Relaxed structures from a DFT study of the recoil ejection of F from the surface of initially bare Mo(110), then modified (added F: 14.3 per nm²)

They can include metastable forms, forms that only their symmetry keeps from distorting, and reference structures, such as a clean host or a free molecule. Many lattices were held, and may come from another functional. Learned potentials proposed many of the starting structures, and made any amorphous part.

A slab (12 F and 60 Mo atoms), relaxed in r2SCAN with the first 24 atoms held:
72
Lattice="10.4275 0 0 -3.7918 8.0437 0 0 0 24.6" pbc="T T F"
Mo 1.422 0.67 2
Mo 6.636 0.67 2
Mo -0.948 2.011 2
Mo 4.266 2.011 2
Mo 1.896 3.352 2
Mo 7.11 3.352 2
Mo -0.474 4.692 2
Mo 4.74 4.692 2
Mo -2.844 6.033 2
Mo 2.37 6.033 2
Mo 0 7.373 2
Mo 5.214 7.373 2
Mo 0 0 4.223
Mo 5.214 0 4.223
Mo 2.844 1.341 4.223
Mo 8.058 1.341 4.223
Mo 0.474 2.681 4.223
Mo 5.688 2.681 4.223
Mo -1.896 4.022 4.223
Mo 3.318 4.022 4.223
Mo 0.948 5.363 4.223
Mo 6.162 5.363 4.223
Mo -1.422 6.703 4.223
Mo 3.792 6.703 4.223
Mo 1.423 0.65 6.447
Mo 6.636 0.65 6.447
Mo 1.897 3.331 6.446
Mo 7.11 3.331 6.447
Mo 2.371 6.013 6.446
Mo 7.584 6.013 6.446
Mo 4.253 2.03 6.453
Mo 9.467 2.03 6.453
Mo -0.487 4.711 6.453
Mo 4.727 4.711 6.453
Mo -0.013 7.392 6.453
Mo 5.201 7.393 6.453
Mo 0.5 2.68 8.619
Mo 5.714 2.68 8.619
Mo 0.974 5.362 8.619
Mo 6.188 5.362 8.619
Mo -3.765 8.043 8.619
Mo 1.448 8.043 8.619
Mo 2.838 1.378 8.745
Mo 8.052 1.378 8.745
Mo -1.901 4.059 8.745
Mo 3.312 4.059 8.745
Mo -1.427 6.741 8.745
Mo 3.786 6.741 8.745
Mo -0.892 1.945 10.789
Mo 4.322 1.945 10.789
Mo -0.418 4.626 10.789
Mo 4.796 4.626 10.789
Mo 0.056 7.307 10.789
Mo 5.27 7.307 10.789
Mo 1.229 0.779 10.988
Mo 6.442 0.779 10.988
Mo 1.702 3.46 10.988
Mo 6.916 3.46 10.988
Mo 2.177 6.142 10.988
Mo 7.39 6.142 10.988
F 3.301 0.701 12.201
F 8.515 0.701 12.201
F -1.439 3.383 12.201
F 3.775 3.383 12.201
F -0.965 6.064 12.201
F 4.249 6.064 12.201
F 1.3 2.187 12.566
F 6.514 2.187 12.566
F 1.774 4.868 12.566
F 6.987 4.868 12.566
F -2.966 7.549 12.566
F 2.248 7.549 12.566
